AgCuCoSn (F-43m) / GGA-PBEsol / ΔE_f: 0.20 eV per atom
cubic KCdF3 (Pm-3m), at 6 GPa / r²SCAN (remark: doubtful) / hole effective mass (harmonic mean over directions): 0.936 m_0